Calculated properties

Within GGA-PBEsol, Ba<sub>2</sub>CaFeSe<sub>6</sub> in C2/m is found to have a net magnetic moment of 0.4 μB/atom.

Within r²SCAN+rVV10, HfFe<sub>4</sub>Al in F-43m is found to have a density of states within about 0.4 eV of the Fermi level of 0.715 states/eV per atom, a spin polarisation near the Fermi level of -17.67 % and a largest spin moment on one atom of 2.200 μB.

an Ag<sub>2</sub>Al(010) slab in Cm (8.7 Å film) was studied in HISS, where its calculated band gap equals 0.0 eV.

Ti<sub>6</sub>MoCo<sub>5</sub> in Cmmm was studied in MACE-MPA-0 (machine-learned potential), where its formation energy equals -0.4 eV/atom.

Within GGA-PBEsol, a neutral Ti vacancy in Hf5TiN6 in P-6m2 (48-atom cell, from the pure elements) (remark: doubtful) is found to have a formation energy of 4.5 eV.

Within r²SCAN+SOC, Ag2SnSb in P21/m is found to have a density of states within about 0.4 eV of the Fermi level of 0.349 states/eV per atom.

Within HSE06 hybrid DFT, Al substituting for C (2-fold site) in CsC2N5 in C2/c (1 in 8) is found to have a calculated widest gap near the Fermi level of 2.229 eV, a calculated gap between filled and empty levels of 2.229 eV, a net spin moment of the cell of 1 μB and a largest spin moment on one atom of 0.578 μB.

Within HSE06 hybrid DFT, YSeO<sub>3</sub>F in P2<sub>1</sub>/m is found to have a volume of 17 Å³/atom.

A Fe substitutional on Pd (Fe<sub>Pd</sub>) (site 2 of 4) in Y<sub>2</sub>Pd<sub>9</sub>Te in P4/mmm (1 in 36) was studied in GGA-PBEsol, where its substitution energy equals 1.8 eV.

FeCo<sub>7</sub>Ni<sub>2</sub> in P3m1 was studied in AM05, where its density of states within about 0.4 eV of the Fermi level equals 1.059 states/eV per atom, its spin polarisation near the Fermi level equals -43.76 % and its largest spin moment on one atom equals 2.244 μB.

A Nb substitutional on Zr (Nb<sub>Zr</sub>) in ZrTiAu<sub>6</sub> in C2/m (1 in 4) was studied in r2SCAN meta-GGA, where its substitution energy equals 1.8 eV.

Within MACE-MPA-0 (machine-learned potential), HfAu2Al in P63/mmc (remark: without LO-TO splitting) is found to have a highest zone-center phonon frequency of 279 cm-1.